Simulation summary

With r2SCAN+rVV10, we obtain for Cs3H(SH)2 in P4/mmm a net moment of 0.00 μB/atom.
With r2SCAN+rVV10, we obtain for potassium barium bismuth telluride (KBaBiTe) in P2_1/m a net moment of 0.00 μB/atom.
Calculations on sodium lithium gold telluride (Na2LiAuTe2) in Ibam with r2SCAN yield a net moment of 0.00 μB/atom.
Calculations on sodium rhenium nitride (NaReN2) in P6_3/mmc with r2SCAN yield a net moment of 0.00 μB/atom.
With r2SCAN, we obtain for Y2(CO3)3 in C2 a net moment of 0.00 μB/atom.
Calculations on lithium tin bromide (LiSnBr3) in Cm with r2SCAN+rVV10 yield a net moment of 0.00 μB/atom.
Calculations on calcium copper phosphide (CaCuP) in P6_3/mmc with PBE0 yield a net moment of 0.00 μB/atom.
With HSE06, we obtain for potassium zinc oxide (K2ZnO2) in Ibam a net moment of 0.00 μB/atom.
Calculations on cesium tungsten telluride (Cs2WTe4) in P2_1/m with r2SCAN+rVV10 yield a net moment of 0.00 μB/atom.
With r2SCAN, we obtain for strontium platinum hydride (SrPtH3) in I4/mcm a net moment of 0.00 μB/atom.
Calculations on elpasolite Cs2LiLaBr6 in Fm-3m with r2SCAN yield a net moment of 0.00 μB/atom.
Calculations on hafnium manganese boride (HfMn2B4) in Immm with r2SCAN yield a net moment of 0.69 μB/atom.
Calculations on Sc2B in Pnma with r2SCAN yield a net moment of 0.00 μB/atom.
Calculations on barium germanide (BaGe2) in Pnma with r2SCAN+rVV10 yield a net moment of 0.00 μB/atom.
Calculations on LiScTeSe in P3m1 with r2SCAN+rVV10 yield a net moment of 0.00 μB/atom.
Calculations on Y2HTe2 in P-6m2 with r2SCAN+rVV10 yield a net moment of 0.00 μB/atom.
Calculations on Nb6GeAs in Pm-3 with r2SCAN yield a net moment of 0.00 μB/atom.
With r2SCAN, we obtain for yttrium zinc germanide (YZnGe) in P6_3/mmc a net moment of 0.00 μB/atom.
With PBE, we obtain for LaAlGe in I41md a net moment of 0.00 μB/atom.
With r2SCAN+rVV10, we obtain for InMoO4 in C2/m a net moment of 0.00 μB/atom.
Calculations on cubic CsGeBr3 with r2SCAN+rVV10 yield a net moment of 0.00 μB/atom.
Calculations on lithium phosphide (LiP5) in Cmc2_1 with r2SCAN yield a net moment of 0.00 μB/atom.
With r2SCAN+rVV10, we obtain for potassium hafnium phosphide (K2HfP2) in Ibam a net moment of 0.00 μB/atom.
Calculations on lithium tantalum oxide (Li3TaO4) in C2/m with r2SCAN yield a net moment of 0.00 μB/atom.